Computed values

crystal; symmetry; case; method; remark; result
indium zinc oxide (amorphous, 5 In per 1 Zn); -; "O atom (bonded to 4 In; 3.56 Å from the defect) at interstitial H (charge +1; as a hydroxyl; nearest metals Zn at 2.5 Å, In at 2.6 Å, In at 2.7 Å, In at 2.9 Å and In at 3.1 Å)"; HSE06 on r2SCAN geometries; "such values missed their lab check; a learned potential made the glass"; ¹⁷O NMR quadrupolar coupling parameter C_Q 2.04 MHz
amorphous In-Ga-Zn oxide (In:Ga:Zn = 1:4:1); -; O atom (neighbours Ga at 1.82 Å (which has 4 O), Ga at 1.85 Å (4 O), Zn at 2.02 Å (5 O)), defect-free, quenched sample 6, 1 eV broadening, energy scale calibrated to ZnO's measured peak; r2SCAN with half a core hole; "not checked against measurements; a learned potential made the glass"; "absolute height of the 1st of 2 peaks in the oxygen K-edge absorption spectrum 0.85 Mb; oxygen K-edge photoabsorption cross section at peak 2 of 2 1.16 Mb"
surface reaction C2(ad) → 2 C(ad) on the Mo₅Si₃(110) slab terminated by Si atoms; -; -; rev-vdW-DF2; -; "d_TS(C–C) of the breaking bond 2.25 Å; ν_imag of the transition state (magnitude, slab frozen) 291 1/cm; net charge on the adsorbate at the saddle point (Bader partitioning) -2.56 e; ZPE correction to E_a,fwd -0.04 eV"
alpha-cristobalite SiO₂ (101) surface carrying 4.9 × 10¹⁴ single silanols/cm²; -; "band of the Hf-Cl stretch of Cl bonded to Hf (mixed with the skeletal bend at Ge bonded to four O; the lower in wavenumber of 2 such; one mode per cell) at the reacting site after the step Ge-O-H* + HfCl4 → Ge-O-HfCl3* + HCl (earlier: GeCl4 binds at O-H and loses Cl as HCl, then H2O replaces the grafted group's Cl with OH, releasing HCl (three times)), supercell cross-section 1.6 nm²"; r2SCAN+rVV10; "such values missed their lab check in r2SCAN+rVV10; the product may have lower forms; less sure, as it couples to atoms that were held"; "harmonic vibrational wavenumber ν̃ 313 1/cm; harmonic vibrational frequency upon H-to-D isotopic substitution 309 1/cm"
TaCl₅ on TaSi₂(10-12) with Si termination and an H precoverage of 13.8 per nm²; -; cell cross-section 1.53 nm^2; RPBE//rev-vdW-DF2; the same calculation in rev-vdW-DF2 missed its lab check on clean surfaces; adsorption energy ΔE_ads (exothermic negative) 0.15 eV
SiH₄* → SiH₃* + H* on Ni/Si-terminated NiSi(111) with 0.6 iPr-dad per nm²; -; 1.54 nm² cell, iPr-dad: 1,4-diisopropyl-1,4-diazabutadiene; rev-vdW-DF2; -; "breaking Si-H bond distance at the TS 2.01 Å; ν_imag of the transition state (magnitude, slab frozen) 518 1/cm; net charge on the adsorbate at the saddle point (Bader partitioning) -0.05 e; ZPE correction to E_a,fwd -0.05 eV"
Ir(CH2CHCHCH2)Cp adsorbed on Ir(111) precovered with 7.4 O per nm²; -; cell cross-section 1.61 nm^2; rev-vdW-DF2; -; "shortest C–Ir bond length between adsorbate and surface 2.11 Å; d_max(Ir-C) within the adsorbate 2.39 Å; d_Ir–H of the adsorbed species 1.83 Å; d_C–H of the adsorbed species 1.24 Å; longest C-C bond length in the adsorbate 1.48 Å"
the reaction AlH(CH3)* → Al(CH3)* + H* on Al/Cu-terminated θ-CuAl2(101); -; -; RPBE//rev-vdW-DF2; -; activation barrier relative to the adsorbed reactant 0.27 eV
Ru substituting for Ta in amorphous Ta₅₀N₃₂O₁₈; -; unweighted average over sites; RPBE on r2SCAN geometries; "not checked against measurements; a learned potential made the glass; some hops differ from the host atom's; sites were chosen for an easy hop of the host's atom"; solute–vacancy binding energy for an adjacent Ta vacancy (positive = attraction) -0.47 eV
clean platinum (111) surface; -; "reaction W(CO)5* → W(CO)4* + CO* (further dissociation; following W(CO)6 → W(CO)5* + CO*; the grafted W is bonded to four Pt of the surface), periodic surface cell, 1.07 nm²"; r2SCAN+rVV10; its electronic state is in doubt; "transition-state interatomic distance of the W–C bond broken in the reaction 2.77 Å; lower limit of the transition-state imaginary frequency 133 1/cm"
the reaction Ru(C6H6)(chd)* → Ru(cyclo[CH2CHCHCHCHCH])(C6H6)* + H* on Ru(10-15) precovered with 5.9 O per nm²; -; 1.69 nm² cell, chd: 1,3-cyclohexadiene; r2SCAN+rVV10//rev-vdW-DF2; "the same calculation in rev-vdW-DF2 missed its lab check on clean surfaces' barriers; the layer rearranges into a higher form than its reference, and a lower one may exist; an adsorbate's ring lies on the surface, and has nearly left its metal; the barrier may be far too high, as the path may not begin at the reactant's lowest pose; the search may have missed a lower arrangement of the layer; the barrier may be too low, as DFT didn't follow the whole path"; activation barrier relative to the adsorbed reactant 0.62 eV
MoF₅* → MoF₄* + F* on Mo-precovered, Si-terminated tetragonal MoSi₂(112) (19.4 Mo/nm²); -; cell cross-section 1.24 nm^2; harmonic transition-state theory on rev-vdW-DF2; "this method missed its lab check on clean surfaces' barriers; the surface itself rearranges; an adsorbed state may be short-lived; it may split as it lands; the barrier may be far too high, as the top wasn't joined to the reactant; no saddle, as the path falls straight to the products; may be too fast, as any rise to the separated fragments isn't counted; further bonds break past the saddle"; "lg(k_fwd/s⁻¹) at 200 °C 8.4; lg(k_fwd/s⁻¹) at 300 °C 9.3; lg(k_fwd/s⁻¹) at 400 °C 9.9"
Al₃Nb; #139; V_Nb–P complex, P adjacent to 8 Al; r2SCAN; -; "shortest P-Al interatomic distance 2.40 Å; off-center displacement of P from the vacancy at the nearest ideal Nb site 0.90 Å"
gaseous TiCl(NMe2); -; name: chloro(dimethylamido)titanium; G0W0@ωB97X-D3(BJ)//ωB97X-D3(BJ); not checked against measurements; "binding energy of occupied level 7, counted from the highest, with levels of like energy grouped 13.7 eV; binding energy of occupied level 8, counted from the highest, with levels of like energy grouped 14.4 eV; binding energy of occupied level 9, counted from the highest, with levels of like energy grouped 15.6 eV; binding energy of occupied level 10, counted from the highest, with levels of like energy grouped 16.0 eV; binding energy of occupied level 11, counted from the highest, with levels of like energy grouped 16.3 eV; binding energy of occupied level 12, counted from the highest, with levels of like energy grouped 20.3 eV"
gas-phase dissociative ionization of Ru(CO)₄(py) forming pyridine⁺ and neutral Ru(CO)₄ plus 2 e⁻; -; py: pyridine; r2SCAN-D4//ωB97X-D3(BJ); not checked against measurements; thermochemical threshold E_th(0 K) 9.96 eV
Ge(100)-(2×1), with one Cl on each dimer atom; -; "surface Cl atom (bonded to Hf of the adsorbate; 0.1 Å above the adsorbate-free surface's top heavy atom) beside reacted Hf(NMe2)4 (turned into C8H24ClHfN4 (with Cl from the slab, on Ge)), coverage 0.78 per nm²"; r2SCAN ΔSCF on r2SCAN+rVV10 geometries; "its lab check passed, but had no case like this; other products may be lower"; Cl 2p3/2 binding energy (referenced to the vacuum level of the adsorbate-free surface, calibrated to one measured line) 203.48 eV